Calculated properties

DD-PBE0 on HSE06 geometries run on cubic diamond (carbon), chlorine substitutional, charge 0, spin 3/2, about C2v symmetry, nucleus: C with 4 C at 1.52 to 1.55 Å, 4.58 Å from the atom with the most spin, mean of 2 alike (remark: the ground state is unsure) finished: isotropic ¹³C hyperfine coupling constant = 10.7 MHz, dipolar ¹³C hyperfine coupling constant T (A∥ = a_iso + 2T) = 0.90 MHz, atomic spin population (Voronoi partitioning) = 0.025 electrons
r²SCAN+rVV10 run on amorphous SiO2 with 4.1 OH per nm², band of the O-H stretch of weakly hydrogen-bonded OH bonded to Si (one mode per cell) at the reacting site after the step O-H* + SiH2I2 → O-SiH2I* + HI, 1.5 nm² cell (remark: not checked against measurements; one small patch, and a learned potential made the glass; the product may have lower forms) finished: infrared intensity per cell for polarization perpendicular to the surface = 10 km/mol
ωB97X-D3(BJ) run on gaseous SiH2(NHMe2), name: (dimethylamine)dihydridosilicon finished: Si Hirshfeld charge = -0.09 e, stockholder (Hirshfeld) charge on each H atom attached solely to the central Si = -0.13 e, Hirshfeld charge on the dimethylamine ligand = 0.35 e
r2SCAN meta-GGA run on non-crystalline InGaZnO₄, O atom (bonded to 1 In and 2 Ga; 2.93 Å from the defect) at an O vacancy holding two H (charge +2; as one H on metal and a hydroxyl; the missing O was bonded to 3 In and 1 Zn; nearest metals In at 2.0 Å, In at 2.3 Å, In at 2.4 Å, Zn at 2.4 Å and Zn at 3.0 Å) (remark: such values missed their lab check; a learned potential made the glass) finished: C_Q(¹⁷O) = -4.44 MHz, EFG tensor asymmetry = 0.80